amorphous InGaZnO4, Zn atom (bonded to 3 O and 1 H; to 4 O without the defect; 1.72 Å from the defect) at an O vacancy holding two H (charge +2; as one H on metal and a hydroxyl; the missing O was bonded to 1 Ga and 3 Zn; nearest metals Zn at 1.8 Å, Zn at 1.9 Å, Zn at 2.7 Å, Ga at 3.1 Å and In at 3.4 Å) by r2SCAN meta-GGA (remark: such values missed their lab check; a learned potential made the glass) => ⁶⁷Zn NMR quadrupolar coupling parameter C_Q -16.0 MHz, η (EFG) 0.74
Ru (elemental ruthenium) in P6_3/mmc, No. 194, Cl interstitial, in 1 bar HCl + 1 bar H2, provided no compound precipitates by RPBE on rescaled r²SCAN geometries (remark: not checked against measurements; the small cell strains the interstitial, raising its energy) => log10 of the equilibrium concentration of dissolved Cl in atoms per host atom at 100 °C -111.0, log10 of the equilibrium concentration of dissolved Cl in atoms per host atom at 400 °C -63.9, log10 of the equilibrium concentration of dissolved Cl in atoms per host atom at 800 °C -42.0
bare a-HfO2, etch step *Hf + *OH + HF(g) → *Hf-F + H2O(g) (HF turning OH into H2O; once the site has reacted with 1 HF), cell area 1.19 nm² by transition-state theory on RPBE//r²SCAN+rVV10 (remark: not checked against measurements; one patch of a glass that a learned potential made; the products lie above the transition state) => common logarithm of the reaction frequency per free site in s⁻¹ at 250 °C, gas supplied at 1 Torr 2.4, common logarithm of the reaction frequency per free site in s⁻¹ at 600 °C, gas supplied at 1 Torr 2.5, log10 of the surface reaction rate constant in s⁻¹ at 25 °C, from the adsorbed state 10.4
dissociation of gaseous CuO into Cu and O atoms by ωB97M-V//ωB97X-D3(BJ) (remark: not checked against measurements) => bond cleavage energy at 0 K 2.85 eV
diamond cubic elemental silicon, Ag–H complex (Ag(Si)–H(i)), charge -1, spin 1/2, about Cs symmetry, nucleus: Si with 4 Si at 2.35 to 2.36 Å, 3.8 Å from the atom with the most spin, mean of 2 alike, the higher in axial coupling's size of 2 such by r²SCAN on HSE06 geometries (remark: not fully relaxed; the isotropic part lacks core polarization) => isotropic ²⁹Si hyperfine parameter A_iso -13.2 MHz, anisotropic ²⁹Si hyperfine constant b (A∥ = a + 2b) -2.20 MHz
amorphous In-Ga-Zn-O (In:Ga:Zn = 1:1:2), Ga atom (bonded to 4 O at 1.85 to 1.87 Å), pristine structure from quench run 3 by LAK on r²SCAN geometries (remark: such values missed their lab check; a learned potential made the glass) => NQCC C_Q for Ga-71 -6.9 MHz
3R-moly disulfide in R3m, No. 160, substitutional La on the Mo site by HSE06 hybrid DFT (remark: may be too deep; less sure for a partly filled d or f shell; a charge may not be stable; not checked against measurements) => ε(-2/-3) − Ev 1.07 eV, Ec − ε(-2/-3) 0.27 eV
amorphous In-Ga-Zn-O (In:Ga:Zn = 3:1:1), O atom (of a hydroxyl; neighbours Ga at 1.88 Å (which has 4 O), In at 2.36 Å (5 O); H at 0.993 Å; 0.99 Å from the defect) at an O vacancy holding two H (charge +2; as one H on metal and a hydroxyl; the missing O was bonded to 3 In and 1 Ga; nearest metals Ga at 1.7 Å, In at 2.3 Å, In at 2.6 Å, In at 2.9 Å and In at 3.3 Å) by LAK ΔSCF on r²SCAN geometries (remark: a learned potential made the glass; without the cell's charged background, about 0.2 eV higher per unit of positive charge) => O 1s XPS binding energy shift vs. the mean over O atoms in the defect-free film 1.60 eV
the gas-phase reaction SeH(OEt) → Se + EtOH by transition-state theory on r²SCAN-D4//PBE0-D3(BJ) (remark: not checked against measurements; the products need a change of spin) => log10 of the high-pressure-limit rate constant in s⁻¹ at 200 °C -4.6, log10 of the high-pressure-limit rate constant in s⁻¹ at 300 °C -1.5, log10 of the high-pressure-limit rate constant in s⁻¹ at 400 °C 0.7
zinc-blende gallium monoarsenide in F-43m, No. 216, O interstitial, charge 0, C1 symmetry, local vibrational mode: the highest of 2, an asymmetric As-O-Ga stretch by HSE06 at r²SCAN's lattice => harmonic frequency calculated in the 64-atom host supercell with one k-point 859 1/cm
cadmoselite (cadmium(II) selenide), substitutional Ge on the Cd site, μi = μi(pure element) for every species by rev-vdW-DF2 with HSE06 band edges (remark: not checked against measurements) => formation energy with the Fermi level at midgap 1.18 eV, stable charge state q at midgap EF 2 e
indium-doped Al0.67Sc0.33N, hexagonal BN-like polymorph with planarity enforced, 2.08% cation-site doping, zero stress, one Al31Sc16InN48 special quasirandom structure (SQS) by r2SCAN meta-GGA (remark: not checked against measurements) => lattice constant a 3.443 Å, lattice parameter c 4.300 Å
bixbyite In2O3 in Ia-3, Cu on In's site, on the In site with 6 O neighbours at a mean 2.18 Å, net spin 3 μB at charge +1 and 2 μB at charge 0 by HSE06 hybrid DFT (remark: the spin is unsure; the host also self-traps holes; from an extrapolated curve; such barriers missed their lab check, and real ones can be far lower) => classical barrier to hole trapping by the defect in charge state 0, from configuration-coordinate curves 0.07 eV, Marcus barrier for valence-band hole capture by the 0 charge state 0.09 eV
diamond-cubic Ge in Fd-3m, interstitial H next to interstitial H, at the measured lattice, charge 0, Cs symmetry by r2SCAN meta-GGA (remark: the cell may be too small) => hydrogen–hydrogen bond distance in the defect centre (cell of 64 sites, Brillouin zone sampled at one point) 0.754 Å, net spin magnetic moment 0 μ_B
the gas-phase dissociative ionization e⁻ + AlCl2(OCH2CF3) → AlCl2 + OCH2CF3⁺ (rearranged) + 2 e⁻ by PBE0-D3(BJ)//ωB97X-D3(BJ) (remark: not checked against measurements) => Eth (thermochemical, 0 K) 12.69 eV
amorphous In-Ga-Zn-O (In:Ga:Zn = 4:1:1), In atom (bonded to 6 O at 2.09 to 2.25 Å), pristine structure from quench run 1 by HSE06 on r²SCAN geometries (remark: such values missed their lab check, which had only other elements; a learned potential made the glass) => ¹¹⁵In quadrupole coupling C_Q (eQV_zz/h) -175 MHz